* methylated amorphous SiO2 (a model of SiOCH), with 2.8 Si-CH3 and 1.4 OH per nm², tricarbonyl(trimethylenemethane)ruthenium adsorbed, 1.45 nm² cell: HSE06-D3(BJ)//r²SCAN+rVV10 (remark: not checked against measurements; one patch of a glass that a learned potential made; the slab may have a lower form) E_ads of the molecule (negative = bound) -0.70 eV